DFT results

According to LDA, orthorhombic Na2O in #62 (uniaxially strained by +3% along [100]) has a calculated smallest direct gap of 1.638 eV.
At the HSE level, GeSiO4 in P21 (-3.6% biaxial strain in the (100) plane, other dimensions held) shows a calculated smallest direct gap of 5.781 eV.
At the GW (G₀W₀@PBE) level, cubic CaCl2 in #225 (+3% biaxial strain in (001), no Poisson relaxation) shows a calculated smallest direct gap of 7.735 eV. In experiments on unstrained CaCl2 (Pnnm), the band gap is 10.5 eV (single crystal, XPS and quantum yield).
According to B3PW91, trigonal ordered Ga0.5In0.5Sb in #156 (remark: doubtful: the run may have ended in a false, metastable or unconverged electronic or spin state) has a calculated smallest direct gap of 0.511 eV. In the lab, Ga0.5In0.5Sb (alloy, F-43m) shows a band gap of 0.34 eV.
According to LDA, orthorhombic Li2TiMoO6 in #25 has a calculated smallest direct gap of 1.556 eV.
At the r2SCAN+D3(BJ) level, trigonal ordered MoS0.5Se1.5 in #156 (+2% biaxial strain in (0001), no Poisson relaxation) shows a calculated smallest direct gap of 1.014 eV.
According to HSE06@PBE, tetragonal SrC2 in #139 (with the lattice vectors of CaC2) has a calculated smallest direct gap of 3.140 eV.
At the HSE level, tetragonal Cs2LiBiBr6 in #123 shows a calculated smallest direct gap of 1.377 eV.
According to PBE+D3(BJ), tetragonal CdSn2ZnO4 in #99 (with the lattice vectors of CuSn2ZnO4) has a calculated smallest direct gap of 1.041 eV.
At the HSE level, trigonal Mo2SSeTe2 in #156 shows a calculated smallest direct gap of 1.534 eV.
At the GW (G₀W₀@PBE) level, trigonal ZrSnS2Se2 in #156 shows a calculated smallest direct gap of 1.950 eV.
At the GGA-PBEsol level, monoclinic K2Na3Ag3Se4 in #8 shows a calculated smallest direct gap of 0.903 eV.